{"compound": "kyanite (Al2SiO5)", "system": "1.5 GPa", "method": "HSEsol", "computed minimum vertical band gap [eV]": 7.832, "expt.": "Al2SiO5 (kyanite, P-1) at ambient pressure: band gap 9.4 eV (300 K, normal-incidence specular reflectance)"}